{"compound": "bare Au(111) slab", "system": "Mo atom (in ClMoO2; bonded to 2 O and Cl, and to 3 Au of the surface) of the adsorbed product of the step MoO2Cl2 → MoO2Cl* + Cl*, surface concentration Γ = 0.86 nm⁻²", "method": "r2SCAN+rVV10", "remark": "the real surface's full reconstruction is left out; the product may have lower forms", "length of the Mo–O bond [Å]": 1.69, "length of the Mo–Cl bond [Å]": 2.26, "shortest Mo–Au_surf bond distance [Å]": 2.74, "distance from Mo to the farthest surface Au atom bonded to it [Å]": 2.96, "height h above the top non-H atom of the adsorbate-free slab [Å]": 2.4}